r²SCAN+U shifted to the HSE06 gap run on AgCr(SeO3)2 (Pna21) finished: E_onset (direct absorption, α = 1/μm) = 4.37 eV, calculated blueshift of the absorption onset from the bandgap = 0.50 eV, E_onset (direct absorption, α = 10/μm) = 5.09 eV, α at 589 nm (direct transitions only) = 0.00 per μm, limiting efficiency of a 0.5-micrometre-thick solar cell based on the direct absorption spectrum = 0.0 %
r²SCAN+rVV10 shifted to the HSE06 gap run on RaPa2S6 (P-31m, No. 162) finished: E_onset (direct absorption, α = 1/μm) = 2.98 eV, calculated blueshift of the absorption onset from the bandgap = 0.10 eV, E_onset (direct absorption, α = 10/μm) = 3.20 eV, α at 589 nm (direct transitions only) = 0.00 per μm, limiting efficiency of a 0.5-micrometre-thick solar cell based on the direct absorption spectrum = 4.8 %